DFT results

Crystal  System  Functional  Remark  ¹⁷O quadrupolar coupling constant C_Q [MHz]
InGaZnO4 in the amorphous phase  O atom (bonded to 2 In, 1 Ga and 1 Zn; 2.75 Å from the defect) at an O vacancy holding two H (charge +2; as one H on metal and a hydroxyl; the missing O was bonded to 3 In; nearest metals In at 2.0 Å, In at 2.1 Å, In at 2.3 Å, Zn at 3.1 Å and In at 3.2 Å)  HSE06 on r²SCAN geometries  such values missed their lab check; a learned potential made the glass  -2.30